We ran DFT-r2SCAN on SnSSe in I4₁md (+1% uniaxial strain along [110]) and found that its lattice constant a is 7.582 Å, its lattice constant c is 10.66 Å, its density is 4.981 g/cm³, its mean distance to the nearest neighbour is 2.624 Å, its shortest distance from S to its first shell of neighbours is 2.591 Å and its longest distance from S to its first shell of neighbours is 2.609 Å.

When Sc5Ru in C2/m is calculated with PET-MAD-S 1.6 (machine-learned potential) (remark: without LO-TO splitting), the highest zone-center phonon frequency is 276 cm-1.

When Cs₂K₂H₃Br in Pmmm is calculated with PET-MAD-S 1.6 (machine-learned potential), the formation energy is -0.65 eV/atom.

When Ce₂O₂Se in P-3m1 is calculated with SOGGA, the formation energy is -2.93 eV/atom.